compound, space group, system, functional, remark, result
Ga4NP3, R3m, "Se substituting for P (site 2 of 3), 1 in 12", DFT (r2SCAN), -, ΔE_sub 0.15 eV
TiNb2Mo3, "Cmm2, No. 35", "(010) facet, 6.8 Å slab", hybrid DFT (HSE06), doubtful: it includes the strain energy of another functional's geometry, specific surface energy 2.81 J/m^2
Li4Pb2SnGeS4Se4, P2, -, PET-OMat-S (machine-learned potential), -, E_form -0.78 eV atom⁻¹
cesium hexachloroplumbate(IV), "P-3m1, No. 164", "(10-10) facet, 6.3 Å slab", DFT (r2SCAN), -, ionization energy 6.61 eV
WPt8, "I4/mmm, No. 139", "(001) facet, 3.9 Å slab", DFT (r2SCAN), -, specific surface energy 2.14 J/m^2
Ba2HgO2Br2, "C2/m, No. 12", "S atom occupying a Br lattice site (SBr), 1-in-8 replacement", WC, -, net magnetic moment of the simulation cell (spin only) 1 μB; largest local spin magnetic moment μ_spin 0.607 μB
layered perovskite strontium orthotitanate, -, "Gd atom occupying a Ti lattice site (GdTi), 1-in-5 replacement", DFT (r2SCAN), doubtful: it includes the strain energy of another functional's geometry, ΔE_sub 3.86 eV
La2NiAl4Ge2, I4/mmm, "Sr substituting for La, 1 in 8", DFT (r2SCAN), -, ΔE_sub 0.68 eV
Nb2TiVS8, "Cmmm, No. 65", -, hybrid DFT (HSE06), -, density of states N(E) averaged over approximately EF ± 0.4 eV 0.462 states/eV per atom
Fe2Sn13, "P-1, No. 2", -, DFT (PBEsol), -, density of states N(E) averaged over approximately EF ± 0.4 eV 0.533 states/eV per atom; polycrystalline shear modulus in the Voigt-Reuss-Hill approximation 19.01 GPa; Hill-averaged Young's modulus 51.61 GPa; Hill-averaged Poisson ratio 0.357; longitudinal wave velocity of the polycrystalline aggregate 3.410 km s⁻¹; polycrystalline transverse sound velocity 1.608 km s⁻¹
Ni8Si, "I4/mmm, No. 139", "neutral H interstitial (H_{i}), 27-atom host supercell", DFT (r2SCAN), -, maximum atomic displacement in the host lattice 0.040 Å
SnGeSi2O8, P-4, "neutral O vacancy (next to 1 Si), 24-atom cell", HISS, -, theoretical width of the largest electronic gap close to EF 5.987 eV; theoretical E_LUMO − E_HOMO 5.987 eV
Ga2Al2P3As, "P3m1, No. 156", "(11-20) facet, 7.8 Å slab", hybrid DFT (HSE06), -, theoretical bandgap 2.52 eV
Sr3CaRu2O9, "P21/c, No. 14", "Zr atom occupying a Sr lattice site (ZrSr) (site 3 of 3), 1-in-12 replacement", DFT (r2SCAN), not the ground state, unit-cell edge length a 13.90 Å; b-axis lattice constant 5.749 Å; cell length c 9.800 Å; average bond length at the dopant site (8 nearest neighbors) 2.377 Å; relative change in volume per atom -1.151 %
Ru7Ge2Si5, "P4/mmm, No. 123", "Ga atom occupying a Si lattice site (GaSi) (site 2 of 3), x_Ga = 10%", DFT (PBEsol), -, density of states N(E) averaged over approximately EF ± 0.4 eV 0.188 states/eV per atom
TiV2, -, "(10-10) film, about 13 Å thick", hybrid DFT (HSE06), -, theoretical bandgap 0.00 eV
Nb3Sb2Te5, "I-43m, No. 217", "Bi atom occupying a Te lattice site (BiTe) (4-fold site), 1-in-20 replacement", r2SCAN+D3(BJ)-ATM, -, theoretical width of the largest electronic gap close to EF 0.898 eV; theoretical E_LUMO − E_HOMO 0.000 eV
wurtz-stannite MgCu2SiSe4, -, "Re atom occupying a Si lattice site (ReSi), 1-in-4 replacement", DFT (PBEsol), -, net magnetic moment of the simulation cell (spin only) 1 μB; largest local spin magnetic moment μ_spin 0.497 μB
NbIr, "Pmma, No. 51", "Ta atom occupying a Nb lattice site (TaNb) (site 1 of 2), 1-in-12 replacement", MACE-MPA-0 (machine-learned potential), -, ΔE_sub -0.24 eV
Y3PO3, "P-1, No. 2", "N atom occupying an O lattice site (NO) (site 3 of 3), 1-in-12 replacement", r2SCAN+D3(BJ)-ATM, -, theoretical width of the largest electronic gap close to EF 1.665 eV; theoretical E_LUMO − E_HOMO 0.000 eV
half-Heusler VRuSb, -, "(110) facet, 10.6 Å slab", hybrid DFT (HSE06), -, "theoretical direct gap Eg,dir 0.756 eV"
Rb2SrZn2Se2S2, "Cm, No. 8", -, DFT (LDA), -, electron band mass 0.22 m0
ZrSeHI, R3m, "sheet, 1 layer", HSE12s, doubtful, ionization energy 5.06 eV
V2MoFe, "P4/mmm, No. 123", "Co atom occupying a Fe lattice site (Co_{Fe}), 1-in-8 replacement", PBEsol+DMFT, doubtful: the result may owe much to the strain of another method's geometry, largest lasting magnetic moment of any d shell in the paramagnetic regime 0.606 μB; max. d-shell μ_inst 1.875 μB